Computed values

1. wurtzite GeC (space group P6_3mc, hexagonal): GFN1-xTB (tight binding) energy per atom referenced to the R3m structure 8.01 meV per atom
2. chalcopyrite AlGaP2: rSCAN energy per atom referenced to the R3m structure 0.30 meV per atom
3. chalcopyrite GaAlAs2 (space group I-42d): B1WC (remark: doubtful: it includes the strain energy of another functional's geometry) energy per atom referenced to the R3m structure 2.76 meV per atom
4. AlTe (space group R-3m, rhombohedral): HSE06+D3(BJ) (remark: doubtful: it includes the strain energy of another functional's geometry) energy per atom referenced to the R3m structure 2.66 meV per atom
5. InSe (space group I4/mmm, tetragonal): r2SCAN+rVV10 (remark: doubtful: it includes the strain energy of another functional's geometry) energy per atom referenced to the R3m structure 41.77 meV per atom
6. CuAu-ordered AlGaN2: RPA@r2SCAN energy per atom referenced to the R3m structure -0.78 meV per atom
7. SrCO3 (space group C2/m): DFT-PBEsol energy per atom referenced to the R3m structure 6.01 meV per atom